- amorphous InGaZnO$_4$ (a-InGaZnO$_4$), Ga atom (bonded to 5 O; to 4 O without the defect; 3.83 Å from the defect) at an O vacancy (charge +2; the missing O was bonded to 2 Ga and 1 Zn; nearest metals Zn at 1.8 Å, Ga at 2.2 Å, Ga at 2.3 Å, Zn at 2.9 Å and Zn at 3.4 Å): LAK on r²SCAN geometries (remark: such values missed their lab check; a learned potential made the glass; the sign means little, as η is near 1) ⁷¹Ga quadrupolar coupling constant C_Q 16.9 MHz